DFT results

When KScSeS (space group R3̄m, rhombohedral) is calculated with r²SCAN+rVV10, with polar phonons by Feynman's polaron, the mass of the holes' large polaron is 1.197 mₑ.